First-principles data

revPBE+D3(BJ) run on monoclinic MgO3Si [No. 12], O-site N (N_{O}) (site 3 of 3), on 1 of 18 sublattice sites finished: net spin moment of the cell = 1 μB, largest spin moment on one atom = 0.903 μB
r²SCAN run on trigonal S2Se2SnTi [No. 156], neutral Se monovacancy (V_{Se}) (next to 3 Ti), simulation box of 24 atoms finished: net spin moment of the cell = 2 μB, largest spin moment on one atom = 0.615 μB
PBEsol run on BaS2 [C2/c], As substituting for S, 25% As (remark: doubtful) finished: net spin moment of the cell = 0.254 μB, largest spin moment on one atom = 0.152 μB
rVV10 run on orthorhombic ordered W0.5Mo0.5Se2 [No. 51], neutral Mo-on-Se antisite defect (Mo_{Se}) (next to 2 Mo and 1 W), simulation box of 24 atoms finished: net spin moment of the cell = 2 μB, largest spin moment on one atom = 1.390 μB
PBE0 run on β-Li3Sb, neutral Li monovacancy (V_{Li}) (next to 4 Li and 4 Sb), simulation box of 32 atoms (remark: doubtful) finished: net spin moment of the cell = 0.248 μB, largest spin moment on one atom = 0.026 μB
PBE run on orthorhombic AsPSnZn [No. 25], As-site Si (Si_{As}), x_Si = 25% (remark: doubtful) finished: net spin moment of the cell = 0.094 μB, largest spin moment on one atom = 0.013 μB
PBE run on monoclinic Al3As2In4P5 [No. 8], neutral As monovacancy (V_{As}) (next to 3 Al and 1 In), simulation box of 42 atoms (remark: doubtful) finished: net spin moment of the cell = 0.000 μB, largest spin moment on one atom = 0.000 μB
PBEsol run on rhombohedral ordered In0.5Al1.5O3 [No. 146], In-site Zn (Zn_{In}), on 1 of 4 sublattice sites finished: net spin moment of the cell = 0.999 μB, largest spin moment on one atom = 0.079 μB
PBEsol run on ScZnInO4 [R3m], N substituting for O (next to 1 Sc and 3 Zn), 1 in 16 finished: net spin moment of the cell = 0.999 μB, largest spin moment on one atom = 0.466 μB
r²SCAN run on trigonal C2FSc3 [No. 164], neutral Sc monovacancy (V_{Sc}) (6-fold site), simulation box of 24 atoms finished: net spin moment of the cell = 3 μB, largest spin moment on one atom = 0.354 μB
PBE0 run on HgZnSSe [P3m1], Sb substituting for Se, 1 in 9 (remark: doubtful) finished: net spin moment of the cell = 1.001 μB
PBEsol run on rhombohedral GaPSZn [No. 160], neutral Ga monovacancy (V_{Ga}), simulation box of 28 atoms (remark: doubtful) finished: net spin moment of the cell = 0.260 μB, largest spin moment on one atom = 0.030 μB
PBE run on monoclinic ordered Hf0.75Zr0.25O2 [No. 10], neutral Hf monovacancy (V_{Hf}) (site 2 of 2), simulation box of 24 atoms finished: net spin moment of the cell = 3.985 μB
PBE run on tetragonal As2In3Sb [No. 119], Sb-site Si (Si_{Sb}), on 1 of 5 sublattice sites (remark: doubtful) finished: net spin moment of the cell = 0.493 μB, largest spin moment on one atom = 0.042 μB
vdW-DF run on monoclinic ordered Ge0.5Si2.5N4 [No. 6], N-site C (C_{N}) (site 7 of 8), on 1 of 16 sublattice sites finished: net spin moment of the cell = 1 μB, largest spin moment on one atom = 0.552 μB
rVV10 run on tetragonal FeTe [No. 129], neutral Fe monovacancy (V_{Fe}), simulation box of 32 atoms (remark: doubtful) finished: net spin moment of the cell = 27.71 μB
vdW-DF-C09 run on monoclinic Na2NiO4Ti [No. 10], neutral Na monovacancy (V_{Na}) (site 1 of 2), simulation box of 32 atoms finished: net spin moment of the cell = 7 μB
AM05 run on Ga3AlAs4 [P-4m2], Hg substituting for Ga (site 2 of 2), under +1% of biaxial strain in the (001) plane, 1 in 12 (remark: doubtful) finished: net spin moment of the cell = 0.000 μB, largest spin moment on one atom = 0.000 μB
PBE run on monoclinic ordered Zr0.25Ti0.75O2 [No. 10], O-site F (F_{O}) (site 1 of 4), on 1 of 16 sublattice sites (remark: doubtful) finished: net spin moment of the cell = 0.274 μB, largest spin moment on one atom = 0.093 μB
mBJ run on rhombohedral B2LuO6Sc [No. 148], Lu-site Ca (Ca_{Lu}), on 1 of 4 sublattice sites finished: net spin moment of the cell = 1 μB, largest spin moment on one atom = 0.091 μB
LDA run on trigonal ordered In0.5Sc0.5N [No. 156], Sc-site Cd (Cd_{Sc}), -1% (0001) epitaxial strain, dopant fraction 1/9 finished: net spin moment of the cell = 0.999 μB, largest spin moment on one atom = 0.338 μB
r²SCAN run on hexagonal ordered Ge1.5Si1.5N4 [No. 174], neutral Ge monovacancy (V_{Ge}), simulation box of 28 atoms finished: net spin moment of the cell = 4 μB
vdW-DF-C09 run on trigonal CaO2Zn [No. 156], Ca-site Cu (Cu_{Ca}) (site 1 of 3), on 1 of 12 sublattice sites finished: net spin moment of the cell = 1 μB, largest spin moment on one atom = 0.544 μB
PBE run on cubic PtSiV6 [No. 200], neutral vanadium-on-Si antisite defect, simulation box of 32 atoms (remark: doubtful: the moment doesn't fit the electron count, so bands are partly filled on this k-mesh) finished: net spin moment of the cell = 1.777 μB, largest spin moment on one atom = 0.061 μB